First-principles data

- Sn<sub>3</sub>PtO<sub>8</sub> (space group Immm, no. 71): r2SCAN formation energy per atom -1.57 eV per atom
- LaScPt2 (space group Amm2): r2SCAN formation energy per atom -1.21 eV per atom
- Rb2AuCl (space group R-3m): SevenNet-0+D3(BJ) (machine-learned potential) (remark: doubtful: it relaxed to a cell whose proportions differ from the given one's by over 8%) formation energy per atom -1.14 eV per atom
- CaSn<sub>3</sub>Se<sub>4</sub> (space group Pm-3m, no. 221): HSE06 formation energy per atom -0.85 eV per atom